First-principles data

With r²SCAN+rVV10, we obtain for amorphous zinc indium gallium tin oxide (In/(Zn+In+Ga+Sn) = 0.13, Ga/(Zn+In+Ga+Sn) = 0.12, Sn/(Zn+In+Ga+Sn) = 0.05) (remark: a learned potential made the glass) a density of 5.834 g/cm³, a Young's modulus of 100 GPa, a mean coordination of the cations of 4.46, a mean bond length of 2.004 Å and a formation energy of -1.66 eV/atom.
Calculations on amorphous Hf87La13 oxynitride with 41% N with r²SCAN with HSE06's shift (remark: a learned potential made the glass) yield a theoretical Tauc gap of 3.31 eV and a refractive index at 633 nm of 2.409.
With r²SCAN with HSE06's shift, we obtain for amorphous Si-H-N-O (24 at.% H, 7 at.% N and 7 at.% O, balance Si, density 2.322 g/cm³) (remark: a learned potential made the glass; this method failed a lab check: refractive index) a refractive index at 633 nm of 3.547.
With r²SCAN+rVV10, we obtain for amorphous Zn41Mg30Ge19Sn10 oxide (remark: a learned potential made the glass) a density of 4.826 g/cm³, a Young's modulus of 105 GPa, a mean coordination of the cations of 4.64, a mean bond length of 1.977 Å and a formation energy of -2.01 eV/atom.
Calculations on amorphous Al65La21B14 oxynitride with 42% N with r2SCAN (remark: a learned potential made the glass) yield a static dielectric constant of 12.7.
With r²SCAN+rVV10, we obtain for amorphous zirconium scandium tantalum magnesium oxide (Sc/(Zr+Sc+Ta+Mg) = 0.29, Ta/(Zr+Sc+Ta+Mg) = 0.19, Mg/(Zr+Sc+Ta+Mg) = 0.07) (remark: a learned potential made the glass) a density of 5.649 g/cm³, a Young's modulus of 139 GPa, a mean coordination of the cations of 6.26, a mean bond length of 2.100 Å and a formation energy of -3.54 eV/atom.
With r²SCAN+rVV10, we obtain for amorphous silicon sodium oxide (Na/(Si+Na) = 0.29) (remark: a learned potential made the glass) a density of 2.311 g/cm³, a Young's modulus of 54.6 GPa, a mean coordination of the cations of 4.29, a mean bond length of 1.894 Å and a formation energy of -2.84 eV/atom.
With r²SCAN+rVV10, we obtain for amorphous Se-Te-Sb-Ge (12 at.% Te, 11 at.% Sb and 10 at.% Ge, balance Se) (remark: a learned potential made the glass) a density of 4.727 g/cm³, a Young's modulus of 16.0 GPa, a mean coordination of 2.35, a mean bond length of 2.497 Å and a formation energy of -0.0747 eV/atom.
Calculations on amorphous MgSiON (22.2 at.% Mg, 22.2 at.% Si, 33.3 at.% O and 22.2 at.% N) with r²SCAN with HSE06's shift (remark: a learned potential made the glass) yield a theoretical Tauc gap of 4.49 eV and a refractive index at 633 nm of 1.777.
Calculations on amorphous Si61Ti24Li15 oxide with r²SCAN+rVV10 (remark: a learned potential made the glass) yield a density of 2.583 g/cm³, a Young's modulus of 62.1 GPa, a mean coordination of the cations of 4.13, a mean bond length of 1.740 Å and a formation energy of -2.99 eV/atom.
Calculations on amorphous In39Sn39Ge22 oxide with r²SCAN+rVV10 (remark: a learned potential made the glass) yield a density of 6.240 g/cm³, a Young's modulus of 115 GPa, a mean coordination of the cations of 5.56, a mean bond length of 2.060 Å and a formation energy of -1.77 eV/atom.
Calculations on amorphous Te-As-Si (45 at.% As and 8 at.% Si, balance Te) with a learned potential yield a density of 5.036 g/cm³, a number density of 31.62 atoms/nm³ and a mean coordination of 2.699.
With r2SCAN, we obtain for amorphous La50Ta50 oxide (remark: a learned potential made the glass) a static dielectric constant of 20.7.
Calculations on amorphous aluminum tantalum hafnium oxide (Ta/(Al+Ta+Hf) = 0.21, Hf/(Al+Ta+Hf) = 0.13) with r2SCAN (remark: a learned potential made the glass) yield a static dielectric constant of 12.1.
Calculations on amorphous SiCaON (21.2 at.% Si, 19.6 at.% Ca, 53.2 at.% O and 5.9 at.% N) with r²SCAN with HSE06's shift (remark: a learned potential made the glass) yield a theoretical Tauc gap of 5.84 eV and a refractive index at 633 nm of 1.694.
With r²SCAN with HSE06's shift, we obtain for amorphous Ge3As3Se4 (remark: a learned potential made the glass) a refractive index at 1550 nm of 3.220.
With r²SCAN+rVV10, we obtain for amorphous aluminum yttrium oxide (Al0.68Y0.32O1.5) (remark: a learned potential made the glass) a density of 3.904 g/cm³, a Young's modulus of 127 GPa, a mean coordination of the cations of 5.12, a mean bond length of 2.008 Å and a formation energy of -3.44 eV/atom.
With r2SCAN, we obtain for amorphous Si36Sn12Se52 (remark: a learned potential made the glass) a static dielectric constant of 13.0.
Calculations on amorphous zirconium lanthanum tantalum hafnium oxide (La/(Zr+La+Ta+Hf) = 0.26, Ta/(Zr+La+Ta+Hf) = 0.11, Hf/(Zr+La+Ta+Hf) = 0.1) with r2SCAN (remark: a learned potential made the glass) yield a static dielectric constant of 22.0.
With r²SCAN+rVV10, we obtain for amorphous Te-Si-Sn (15 at.% Si and 11 at.% Sn, balance Te) (remark: a learned potential made the glass) a density of 5.220 g/cm³, a Young's modulus of 19.6 GPa, a mean coordination of 2.64, a mean bond length of 2.739 Å and a formation energy of 0.00183 eV/atom.
Calculations on amorphous La29Pb14Te57 oxide with r2SCAN (remark: a learned potential made the glass) yield a static dielectric constant of 17.4.
With r²SCAN with HSE06's shift, we obtain for amorphous hafnium niobium yttrium silicon oxide (Nb/(Hf+Nb+Y+Si) = 0.29, Y/(Hf+Nb+Y+Si) = 0.29, Si/(Hf+Nb+Y+Si) = 0.06) (remark: a learned potential made the glass) a theoretical Tauc gap of 4.44 eV and a refractive index at 633 nm of 2.093.
With r2SCAN, we obtain for amorphous Ge-Se-Si (33 at.% Se and 17 at.% Si, balance Ge) (remark: a learned potential made the glass) a static dielectric constant of 16.3.
With r²SCAN+rVV10, we obtain for amorphous tin zinc germanium oxide (Sn0.76Zn0.13Ge0.11O1.87) (remark: a learned potential made the glass) a density of 6.309 g/cm³, a Young's modulus of 124 GPa, a mean coordination of the cations of 5.61, a mean bond length of 2.040 Å and a formation energy of -1.72 eV/atom.
Calculations on amorphous Si2Se3 with r2SCAN (remark: a learned potential made the glass) yield a static dielectric constant of 6.63.
With r2SCAN, we obtain for amorphous aluminum boron oxide (Al0.69B0.31O1.5) (remark: a learned potential made the glass) a static dielectric constant of 7.10.
With r²SCAN with HSE06's shift, we obtain for amorphous titanium hafnium zirconium oxide (Ti0.47Hf0.3Zr0.23O2) (remark: a learned potential made the glass) a theoretical Tauc gap of 4.26 eV and a refractive index at 633 nm of 2.272.
With r²SCAN+rVV10, we obtain for amorphous germanium barium niobium oxide (Ba/(Ge+Ba+Nb) = 0.17, Nb/(Ge+Ba+Nb) = 0.12) (remark: a learned potential made the glass) a density of 4.422 g/cm³, a Young's modulus of 51.8 GPa, a mean coordination of the cations of 4.99, a mean bond length of 2.082 Å and a formation energy of -2.13 eV/atom.
With r²SCAN with HSE06's shift, we obtain for amorphous Ge50As18Se16Te16 (remark: a learned potential made the glass; this method failed a lab check: Tauc gap, between like materials) a theoretical Tauc gap of 0.426 eV.
With r2SCAN, we obtain for amorphous aluminum zirconium oxide (Al0.85Zr0.15O1.575) (remark: a learned potential made the glass) a static dielectric constant of 11.0.
Calculations on amorphous Sn56Zn44 oxide with r²SCAN with HSE06's shift (remark: a learned potential made the glass) yield a refractive index at 633 nm of 2.084.
With r²SCAN+rVV10, we obtain for amorphous S-Si-Se (17 at.% Si and 17 at.% Se, balance S) (remark: a learned potential made the glass) a density of 2.281 g/cm³, a Young's modulus of 10.3 GPa, a mean coordination of 2.34, a mean bond length of 2.148 Å and a formation energy of -0.261 eV/atom.